Computed values

We ran MS-B86bl on Sn₃SeTe₂ (I4/mmm) and found that its formation energy is -0.27 eV/atom. When Ni₆VGe₆ (P6/mmm) is calculated with r²SCAN, the formation energy is -0.22 eV/atom. When CuBSSe (Cc) (-0.8% biaxial strain in the (100) plane) is calculated with PET-OMAD-S (machine-learned potential), the volume is 14.9 Å³/atom. When Pb₅S₂SeTe₂ (I4mm) (at 2 GPa) is calculated with HSE03, the calculated smallest direct gap is 0.593 eV. We ran HSE06+D3(BJ) on C₆H₁₅Cl₃CuN₂O (Pna2₁) (at 1.5 GPa) and found that its net magnetic moment is 0.04 μB/atom. We ran HSE on layered perovskite VSr₂O₄ (+1.5% biaxial strain in the (001) plane, other dimensions held) and found that its net magnetic moment is 0.14 μB/atom. We ran r²SCAN on K2N2Cl (C2/m) (+0.75% uniaxial strain along [100]) and found that its lattice constant a is 7.545 Å, its lattice constant b is 4.214 Å, its lattice constant c is 7.996 Å, its density is 2.004 g/cm³, its mean distance to the nearest neighbour is 2.188 Å and its shortest distance from K to its first shell of neighbours is 2.749 Å. We ran TPSS on Al₂In₂PSb₃ (P4̄m2) and found that its mean electron effective mass is 0.06 m_e. Experiment gives unstrained AlMn (τ (L1_0), P4/mmm) a density of 5.2 g/cm³. Experiment gives unstrained AlMn (τ, tetragonally distorted CsCl type, P4/mmm) a = 2.77, c = 3.54 Å. When AlMn (P4/mmm) (-1.5% uniaxial strain along [110]) is calculated with GGA-PBEsol, the lattice constant a is 2.714 Å, the lattice constant c is 3.451 Å, the density is 5.352 g/cm³, the mean distance to the nearest neighbour is 2.569 Å, the shortest distance from Mn to its first shell of neighbours is 2.569 Å and the longest distance from Mn to its first shell of neighbours is 2.714 Å. When Sc₆SnTe₁₀ (R3̄m) (+3% biaxial strain in the (0001) plane) is calculated with HSE06+D3, the volume is 31.8 Å³/atom. We ran GGA-PBEsol on Rh4PtSi2 (R-3m) and found that its density of states within about 0.2 eV of the Fermi level is 0.598 states/eV per atom, its shear modulus (Hill average) is 42.73 GPa, its Young's modulus (Hill average) is 120.6 GPa, its elastic constant C11 is 309.9 GPa, its elastic constant C12 is 265.8 GPa and its elastic constant C13 is 180.2 GPa. We ran MACE-MPA-0 (machine-learned potential) on RhMnZr₂ (P4/mmm) (P4/mmm order with 67% unlike pairs) and found that its volume is 17.2 Å³/atom. We ran MACE-MPA-0 (machine-learned potential) on CuPtK₅O₂ (P4/mmm) and found that its volume is 30.3 Å³/atom. When γ-glycine (C₂H₅NO₂) (at 2 GPa) is calculated with HSE06+BSE, the binding energy of the lowest direct exciton is 3.232 eV and the refractive index at 589 nm with excitons is 1.688. We ran GGA-PBEsol on InCuFe2Te4 (I-42m) and found that its volume is 27.2 Å³/atom. We ran revTPSS on ZrTi₃C₃ (Cmcm) (on the lattice of Ti3VC3) and found that its density of states within about 0.4 eV of the Fermi level is 0.382 states/eV per atom.